Calculated properties

compound	system	theory	remark	breaking C-H bond distance at the TS [angstrom]	modulus of the imaginary harmonic frequency of the transition structure on a rigid slab [cm^-1]	net atomic Bader charges summed over the adsorbate in the transition state [e]	zero-point energy correction to the forward activation energy [eV]
CH3OH* dissociation into CH2OH* + H* on the Ir(111) surface at an acac coverage of 1.9 nm⁻²	1.61 nm² cell, acac: acetylacetonate	rev-vdW-DF2	-	1.55	788	0.12	-0.16
the reaction CH3CH2CH2C* → CH3CH2CHC* + H* on Rh(100)	-	rev-vdW-DF2	-	1.61	799	-0.31	-0.13
CH3* → CH2* + H* on CH3-precovered Mo(321) (7.2 CH3/nm²)	slab cell with a surface area of 1.11 nm²	rev-vdW-DF2	the search may have missed a lower arrangement of the layer	1.67	718	-0.91	-0.18